{"formula": "PtSi on AlGaSb2(001)", "xc": "r2SCAN with HSE06 band edges", "remark": "this method failed a lab check: a barrier's change between two contacts on one III–V crystal; this method failed a lab check: a barrier's change between two nitrides or other such compounds on Si or Ge", "Schottky barrier to the conduction band [eV]": 0.50, "Schottky barrier to the valence band [eV]": 0.35}
{"formula": "ErGa₃/InAlP₂ (110)", "xc": "r2SCAN with HSE06 band edges", "remark": "this method failed its lab check; 4f levels left out", "Schottky barrier to the conduction band [eV]": 0.98, "Schottky barrier to the valence band [eV]": 1.25}
{"formula": "VN on SiGe(110)", "xc": "r2SCAN with HSE06 band edges", "remark": "this method failed its lab check", "Schottky barrier to the conduction band [eV]": 0.96, "Schottky barrier to the valence band [eV]": 0.08}
{"formula": "InBi/ZnO (0001)", "xc": "r2SCAN with HSE06 band edges", "remark": "this method failed its lab check", "Schottky barrier to the conduction band [eV]": -0.26, "Schottky barrier to the valence band [eV]": 2.76}